Simulation summary

1. Zn2GaSe3Br (space group Pm, #6): derived from HSE06, and from the study of doping limits (r²SCAN+rVV10, against HSE06's band edges) energy difference between the n-type and p-type doping limits 1.19 eV
2. Rb2PtBr4 (space group P4/mmm): derived from HSE06, and from the study of doping limits (r²SCAN+rVV10, against HSE06's band edges) energy difference between the n-type and p-type doping limits 1.41 eV